DFT results

r²SCAN molecular dynamics run on reconstructed F-terminated a-SiO2 surface, recoil ejection of SiF from the surface, 23.14 eV of recoil energy imparted along the outward normal to the entire SiF moiety, attached via 3 Si–O bonds with its Si lying 1.22 Å beneath the topmost atom, 1.45 nm² simulation cell, 0 K, single run (remark: a learned potential made the glass) finished: potential energy change at 5.57 fs = 2.83 eV, potential energy change at 11.29 fs = 6.90 eV, potential energy change at 18.46 fs = 10.42 eV, potential energy change at 26.48 fs = 12.61 eV, potential energy change at 37.3 fs = 14.54 eV, potential energy change at 50.9 fs = 16.38 eV
r²SCAN molecular dynamics run on rearranged form of bare monoclinic HfO2(001), then modified (O replaced by 2 F: 0.9 per nm²), recoil ejection of F from the surface, kick along the outward normal to the F atom, which has 2 F-Hf bonds to the surface and is outermost, 1.06 nm² cell at 0 K, one trajectory after a recoil of 8.717 eV (remark: the fragment may still share charge with the slab where its flight was stopped) finished: potential energy change at 5.85 fs = 1.08 eV, potential energy change at 12.29 fs = 2.77 eV, potential energy change at 18.37 fs = 3.93 eV, potential energy change at 26.67 fs = 4.98 eV, potential energy change at 36.1 fs = 5.68 eV, potential energy change at 46.57 fs = 6.07 eV